Formula; Symmetry; System; lab value; Method; Theoretical band gap [eV]
RhAsS (010) surface; Pmn21, #31; slab thickness = 9.4 Å; bulk RhAsS (phase not stated): band gap = 1.2 eV; DFT-HSE06; 0.00